{"compound": "Ta2WMo6", "system": "(100)-cut slab, slab thickness of about 12 Å, indexed in the ordered cell, Mo atoms nearest the surface replaced with Nb", "method": "r2SCAN meta-GGA", "N(E) within ~0.2 eV of E_F [states/eV per atom]": 0.575}
{"compound": "Sc3Se2S2", "space_group": "C2/m", "system": "(001) surface plane, 12.8-Å-thick slab", "method": "r2SCAN meta-GGA", "N(E) within ~0.2 eV of E_F [states/eV per atom]": 0.303}
{"compound": "Nb6Mo5Rh", "space_group": "Immm", "system": "(001) surface, 20.3 Å film", "method": "HSE12", "N(E) within ~0.2 eV of E_F [states/eV per atom]": 0.498}
{"compound": "Ba2SrZn2Ga2", "space_group": "R-3m", "system": "(11-20) surface plane, 6.7-Å-thick slab", "method": "HSE06 hybrid DFT", "N(E) within ~0.2 eV of E_F [states/eV per atom]": 0.603}
{"compound": "YScIr", "space_group": "P-62m", "system": "(10-10) surface plane, 12.2-Å-thick slab", "method": "GGA-PBEsol", "N(E) within ~0.2 eV of E_F [states/eV per atom]": 1.022}
{"compound": "Ti3TaC2N2", "space_group": "R-3m", "system": "(11-20) surface, 7.6 Å film", "method": "GGA-PBEsol", "N(E) within ~0.2 eV of E_F [states/eV per atom]": 0.398}
{"compound": "Ca3RhIn3Ge2", "space_group": "P-62m", "system": "(10-10) surface plane, 19.0-Å-thick slab", "method": "r2SCAN meta-GGA", "N(E) within ~0.2 eV of E_F [states/eV per atom]": 0.623}
{"compound": "Sr3PdP4", "space_group": "Immm", "system": "(100) surface plane, 11.5-Å-thick slab", "method": "HISS", "N(E) within ~0.2 eV of E_F [states/eV per atom]": 0.442}
{"compound": "Nb3As2P", "space_group": "Imm2", "system": "(010) surface plane, 15.2-Å-thick slab", "method": "r2SCAN meta-GGA", "N(E) within ~0.2 eV of E_F [states/eV per atom]": 0.417}
{"compound": "Pr2Pt2In", "space_group": "P4/mbm", "system": "(100) surface plane, 3.9-Å-thick slab", "method": "PBEsol+SOC", "N(E) within ~0.2 eV of E_F [states/eV per atom]": 3.119, "maximum spin magnetic moment on a single atom [Bohr magnetons]": 2.115, "max. abs. orbital moment on a single atom [Bohr magnetons]": 1.834}
{"compound": "Pt2AgZn2", "space_group": "P4/mbm", "system": "(100) surface, 11.0 Å film", "method": "r2SCAN meta-GGA", "N(E) within ~0.2 eV of E_F [states/eV per atom]": 0.239}
{"compound": "manganese disulfide", "space_group": "P63mc", "method": "DFT-LDA", "N(E) within ~0.2 eV of E_F [states/eV per atom]": 0.622, "spin polarization around the Fermi energy [%]": -10.39, "maximum spin magnetic moment on a single atom [Bohr magnetons]": 2.571, "experiment": "MnS2 (Pa-3): ordered moment 5 μB (for Mn, 4.2 K)"}
{"compound": "Nb4Ru5Ir", "space_group": "P-1", "system": "(100) surface, 8.9 Å film", "method": "HSE06 hybrid DFT", "N(E) within ~0.2 eV of E_F [states/eV per atom]": 0.453}
{"compound": "HfPdAu2", "space_group": "Pmmn", "system": "(001) surface plane, 15.0-Å-thick slab", "method": "HSE06 hybrid DFT", "N(E) within ~0.2 eV of E_F [states/eV per atom]": 0.397}
{"compound": "Hf3Te", "space_group": "I-4", "system": "(100) surface plane, 11.1-Å-thick slab", "method": "GGA-PBEsol", "N(E) within ~0.2 eV of E_F [states/eV per atom]": 0.916}
{"compound": "V2GaC", "space_group": "R3m", "system": "(11-20) surface plane, 8.7-Å-thick slab", "method": "r2SCAN meta-GGA", "N(E) within ~0.2 eV of E_F [states/eV per atom]": 0.680}